Calculations on the Mo-O pair (Mo_{In}–O_{i}) in bixbyite In2O3 (#206) (charge 0, spin 1/2, on the In site with 6 O at a mean 2.19 Å, about C1 symmetry, nucleus: In with 7 O at 2.14 to 2.30 Å, 3.52 Å from the atom with the most spin) with r²SCAN on HSE06 geometries (remark: the isotropic part lacks core polarization) yield an isotropic hyperfine coupling constant a_iso for ¹¹⁵In of 143 MHz and an axial component of the ¹¹⁵In hyperfine tensor, (A∥ − a_iso)/2 of 2.23 MHz.
With r²SCAN on HSE06 geometries, we obtain for the N-vacancy pair (N_{P}–Va_{P}) in zinc-blende InP (charge 0, spin 1/2, about C1 symmetry, nucleus: In with 3 P at 2.58 to 2.66 Å and 1 In at 3.24 Å, 4.24 Å from the atom with the most spin) (remark: this charge is never the stable one; the isotropic part lacks core polarization; in a test radical the isotropic part was over 25% off the all-electron value) an isotropic hyperfine coupling constant a_iso for ¹¹⁵In of 858 MHz and an axial component of the ¹¹⁵In hyperfine tensor, (A∥ − a_iso)/2 of 22.9 MHz.